First-principles data

* bare TiN(100), MoCl5 adsorbed on a full inhibitor layer of methanesulfonic acid (bound by MeSO3H → CH3SO3* + ½ H2; 5.6 per nm²), 1.78 nm² cell: optB88-vdW//r2SCAN+rVV10 (remark: not checked against measurements; the adsorbed precursor is ionized, so this holds only at about one per cell) E_ads of the molecule (negative = bound) -1.03 eV
* a-SiO₂ with an OH site density of 4.1 sites/nm², trimethylgallium adsorbed on a full inhibitor layer of (dimethylamino)trimethylsilane (bound by SiMe3(NMe2) + H* → SiC3H9* + C2H7N; 2.8 per nm²), less one molecule per cell,, simulation cell cross-section 1.45 nm²: ωB97M-V//r2SCAN+rVV10 (remark: not checked against measurements; one patch of a glass that a learned potential made; the slab has a lower form) E_ads of the molecule (negative = bound) -0.67 eV
* NiSi(010) without adsorbates, in the Pnma convention that takes b as the shortest axis, MoCl5 adsorbed on a full inhibitor layer of (dimethylamino)trimethylsilane (bound by SiMe3(NMe2) → SiC5H14N* + ½ H2; 0.9 per nm²), simulation cell cross-section 1.13 nm²: optB88-vdW//r2SCAN+rVV10 (remark: not checked against measurements; includes a rearrangement of the surface; the slab has a lower form) E_ads of the molecule (negative = bound) -3.49 eV
* a-HfO₂ with an OH site density of 6.7 sites/nm², HfCl4 adsorbed on a full inhibitor layer of octylphosphonic acid (bound by OctPO3H2 + OH* → PC8H17O3* + H* + H2O; 5.0 per nm²), less one molecule per cell,, simulation cell cross-section 1.19 nm²: ωB97M-V//r2SCAN+rVV10 (remark: not checked against measurements; includes a rearrangement of the surface; one patch of a glass that a learned potential made; the reference layer relaxed to a lower form) E_ads of the molecule (negative = bound) -1.90 eV
* W(110), with half a layer of O in threefold hollows (2×1), RuO4 adsorbed, 1.13 nm² cell: rev-vdW-DF2//r2SCAN+rVV10 (remark: not checked against measurements; a bond of the adsorbed molecule is much longer than in the gas; includes a rearrangement of the surface) E_ads of the molecule (negative = bound) -6.49 eV
* Ge(100)-(2×1) with H-Ge-Ge-H surface dimers (one H per dimer atom), tetrakis(dimethylamido)hafnium adsorbed, simulation cell cross-section 1.28 nm²: optB88-vdW//r2SCAN+rVV10 (remark: not checked against measurements) E_ads of the molecule (negative = bound) -0.85 eV
* bare Ru(0001) surface, bis(cyclopentadienyl)dimethylhafnium adsorbed on a full inhibitor layer of (dimethylamino)trimethylsilane (bound by SiMe3(NMe2) → SiC5H14N* + ½ H2; 1.9 per nm²), less one molecule per cell,, simulation cell cross-section 1.57 nm²: r2SCAN+rVV10 (remark: not checked against measurements; the inhibitors move aside, over an unknown barrier) E_ads of the molecule (negative = bound) -1.62 eV
* bare Cu(110), HfCl4 adsorbed on a full inhibitor layer of (dimethylamino)trimethylsilane (bound by SiMe3(NMe2) → SiC5H14N* + ½ H2; 1.9 per nm²), 1.08 nm² cell: rev-vdW-DF2//r2SCAN+rVV10 (remark: not checked against measurements) E_ads of the molecule (negative = bound) -0.78 eV
* bare (110) face of RuO₂, HfCl4 adsorbed, simulation cell cross-section 1.18 nm²: optB88-vdW//r2SCAN+rVV10 (remark: not checked against measurements; its electronic state is in doubt; r2SCAN+rVV10's magnetism here may be an artefact) E_ads of the molecule (negative = bound) -3.25 eV